A free-standing 0.78 nm thick (10-11) film of TaSi2 (space group P6222) (20 atomic layers, both faces Si-terminated and cut 0.67 Å above the next Si layer, 300 K, current along [1-210]) was studied in RPBE on rescaled r²SCAN geometries (remark: not checked against measurements), where its ballistic conductance per unit width for a Fermi level shift of -0.2 eV equals 2.66 G₀/nm, its ballistic conductance per unit width for a Fermi level shift of -0.1 eV equals 2.47 G₀/nm, its ballistic conductance per unit width for a Fermi level shift of +0.1 eV equals 1.61 G₀/nm and its ballistic conductance per unit width for a Fermi level shift of +0.2 eV equals 1.88 G₀/nm.